First-principles data

Compound & Symmetry & System & Functional & Remark & Result \\
\hline
MgAu2Ga & P63/mmc & (10-10) surface, 7.6 Å film & DFT-LDA & doubtful: it includes the strain energy of another functional's geometry & specific surface energy 1.63 J m-2 \\
V2WSi2 & P4/mbm & (100) face, 9.7 Å thick layer & r2SCAN+SOC & - & electron work function 4.70 eV \\
wolframite-type ScTaO4 & P2/c & (110) surface, 3.7 Å film & HSE03 & - & electron affinity χ 2.73 eV \\
Ni2AuZn & Pmmn & (100) face, 10.6 Å thick layer & HSE & - & electronic DOS in a window of about ±0.2 eV centered on the Fermi energy 0.425 states/eV per atom \\
La5Ge2Te & Fmmm & neutral germanium-on-tellurium antisite (Ge_{Te}), 32-atom simulation cell, with respect to the elemental phases & MACE-MPA-0 (machine-learned potential) & - & energy of formation 1.20 eV \\
GaAl5As4Sb2 & Cm & - & GGA-PBEsol & - & volume per atom 25.0 A^3/atom \\
MgCd4S2Se3 & Cm & In substituting for Cd (site 2 of 4), 1 in 12 & r²SCAN & doubtful & ΔE_sub 0.95 eV \\
Pt2PdGe4 & R-3m & (11-20) face, 9.9 Å thick layer & GGA-PBEsol & - & specific surface energy 1.08 J m-2 \\
Ti5Pd & P4/mmm & - & HSE & - & electronic DOS in a window of about ±0.4 eV centered on the Fermi energy 0.806 states/eV per atom \\
ordered IrSbSe0.5S0.5 & P21 & - & r²SCAN & doubtful & electron effective mass 0.47 m₀ \\
LaRh2 & P63/mmc & (10-10) surface, 13.9 Å film & MS-B86bl & doubtful: it includes the strain energy of another functional's geometry & specific surface energy 1.44 J m-2 \\
NbW5Mo2 & C2/m & neutral vacant molybdenum site (Va_{Mo}), 24-atom simulation cell, with respect to the elemental phases & GGA-PBEsol & - & energy of formation 3.75 eV \\
W2MoSiC4 & P3m1 & - & DFT-LDA & - & calculated band gap Eg 0.00 eV \\
orthorhombic BaTiO3 & - & magnesium-on-titanium substitution (Mg_{Ti}), 1/8 substitution & AK13 & doubtful: the moment doesn't fit the electron count, so bands are partly filled on this k-mesh & net spin magnetisation per cell 1.203 μ_B; maximum spin magnetic moment on a single atom 0.128 μ_B \\
ordered Cd0.5Zn0.5Se0.875Te0.125 & P3m1 & gallium-on-cadmium substitution (Ga_{Cd}) (site 3 of 4), 1/12 substitution & HSE & - & calculated widest band gap in the vicinity of the Fermi level 1.242 eV; calculated electronic gap between occupied and empty levels 0.000 eV \\
Mn4Co8Al2SnSi & C2/m & - & r²SCAN & - & electronic DOS in a window of about ±0.4 eV centered on the Fermi energy 0.495 states/eV per atom; spin polarization near the Fermi level 40.38 %; maximum spin magnetic moment on a single atom 3.186 μ_B \\
Ti3Fe2Al & P4/mmm & neutral Ti-on-Al antisite, 24-atom cell, from the pure elements & MACE-MPA-0 (machine-learned potential) & - & energy of formation 0.39 eV \\
RbZnP & P-6m2 & (11-20) face, 12.2 Å thick layer & r²SCAN & - & specific surface energy 0.46 J m-2 \\
Ca3Mg4 & P63/m & (0001) face, 13.6 Å thick layer & rMS-RPBEl & - & electron work function 3.02 eV \\
ordered Mg0.5Cd0.5Se0.5Te0.5 & Cc & neutral vacant cadmium site (Va_{Cd}), 32-atom simulation cell, with respect to the elemental phases & GGA-PBEsol & - & energy of formation 2.80 eV \\
γ-GaSe & R3m & Re substituting for Se (site 2 of 2), 1 in 14 & rVV10 & doubtful: differences from other cells or methods may come from unequal k-meshes, smearings or other settings & maximum spin magnetic moment on a single atom 1.970 μ_B \\
In2CoNiSb2 & - & (11-20) slab, around 9 Å thick, {110} surface in the parent cubic setting & GGA-PBEsol & - & lattice parameter a 7.517 Å; cell length b 7.530 Å; ⟨dNN⟩ 2.584 Å; thickness between the outermost atoms 6.760 Å \\
Ti2Ni3 & Cmcm & - & PET-OMat-S (machine-learned potential) & - & Voigt–Reuss–Hill shear modulus 51.04 GPa; Hill Young's modulus EH 138.4 GPa; Poisson's ratio (Voigt–Reuss–Hill average) 0.356 \\
Ti5In2Sn & I4/mmm & neutral indium-on-titanium antisite (In_{Ti}) (next to 4 Sn and 8 Ti), 40-atom supercell & r²SCAN & - & electronic DOS in a window of about ±0.4 eV centered on the Fermi energy 0.905 states/eV per atom \\
ordered Hf0.6Zr0.4S1.2Te0.8 & Cm & - & HSE06+D3(BJ) & - & calculated band gap Eg 0.00 eV \\
In5AlP4As2 & Pm & neutral aluminum-on-phosphorus antisite (Al_{P}) (site 4 of 4), 24-atom supercell & optPBE-vdW & - & calculated electronic gap between occupied and empty levels 0.000 eV \\
Rh3Zn2Sb & P-3m1 & (11-20) face, 8.7 Å thick layer & HSE & doubtful: it includes the strain energy of another functional's geometry & specific surface energy 1.31 J m-2 \\
In3Se4 & P-43m & sulfur-on-selenium substitution (S_{Se}), 1/16 substitution & r²SCAN & - & ΔE_sub -0.05 eV \\
Nb2Zn3Ga & R-3m & Hf substituting for Nb, 1 in 8 & GGA-PBEsol & - & electronic DOS in a window of about ±0.4 eV centered on the Fermi energy 0.475 states/eV per atom \\
SrAgIn2Sn & I4mm & (100) face, 9.2 Å thick layer & r²SCAN & - & specific surface energy 0.66 J m-2 \\
Ti2VC & P63/mmc & (11-20) face, 5.9 Å thick layer & r2SCAN+rVV10 & - & electronic DOS in a window of about ±0.2 eV centered on the Fermi energy 0.930 states/eV per atom \\
Fe2CoAl4 & I4/mmm & indium-on-aluminum substitution (In_{Al}), 1/16 substitution & HSE & doubtful: the average over energy may be far from the value at the Fermi level itself, and can even change the other way & electronic DOS in a window of about ±0.4 eV centered on the Fermi energy 0.277 states/eV per atom \\